VPSe (Immm), +0.75% biaxial strain in the (001) plane
functional: GGA-PBEsol
volume per atom: 15.0 A^3/atom

monoclinic Cd3BeS2Te2 (Pm), +1.5% biaxial strain in the (001) plane
functional: HSE
electron effective mass: 0.17 m_e